Within DFT-LDA, cubic Ag<sub>2</sub>CoSn (Fm-3m) is found to have a ΔE<sub>f</sub> of 0.33 eV/atom.